Simulation summary

* Sb₄Se₄TeS [P2/m], -1.5% equibiaxial strain in (001), other strain components zero: r²SCAN+D3(BJ) strain energy 4.470 meV atom⁻¹, average in-plane stress (tensile positive) -1.790 GPa
* BiCuSeO [P4/nmm], at 6 GPa: TASK calculated electronic band gap 1.2 eV; vs measured: BiCuSeO (ZrCuSiAs type, P4/nmm) at ambient pressure: band gap = 0.8 eV
* YAlHfN₂ [C2/m]: optB86b-vdW (remark: doubtful: it includes the strain energy of another functional's geometry) excess enthalpy over a mechanical mixture of R3̄m Al₂HfN₂ and R3̄m Y₂HfN₂ -56.64 meV atom⁻¹
* Fr2Mn2BrCl5 [Amm2]: DFT-HSE06 (remark: not the ground state) maximum local spin moment 4.611 μ_B
* TiRu₂RhAl₂ [P2/m]: DFT-HSE06 mean atomic volume 13 Å^3/atom
* Sr4IrAu [P4/mmm]: DFT-HSE06 N(E) within ~0.2 eV of EF 0.210 states/eV per atom
* SrPt₃Cu₂ [P6/mmm]: DFT-r2SCAN direction-averaged ωp 3.909 eV, ab-plane unscreened plasma frequency 3.890 eV, intraband plasma frequency ωp (E ∥ c) 3.945 eV, ⟨ρλ⟩ (orientational average) 18.28 10⁻¹⁶ Ω m², ρ0λ within the basal plane 17.65 10⁻¹⁶ Ω m², ρ0λ along c 19.67 10⁻¹⁶ Ω m²
* CsKAuSb [Ama2]: DFT (LDA) calculated electronic band gap 1.2 eV
* TaNi₄ [I4/m]: r²SCAN-L mean atomic volume 12 Å^3/atom
* AgSnGaF₆ [P312], (112̄0)-plane biaxial strain: -1%: DFT-PBEsol mean atomic volume 15 Å^3/atom
* MgLa2GeO6 [R-3], at 5 GPa: PET-OMAD-S (machine-learned potential) mean atomic volume 12 Å^3/atom
* Hf₂CuNi₃Al₂ [P4̄m2]: DFT-PBEsol lowest zone-center optical phonon frequency (negative if imaginary) 65.87 1/cm, phonon resistivity ρph perpendicular to c at T = 300 K 37.73 micro-ohm cm, c-axis resistivity due to electron-phonon scattering at 300 K 37.36 micro-ohm cm, electron-phonon coupling strength λ 0.590, average distance an electron travels between collisions at 300 K 3.424 nm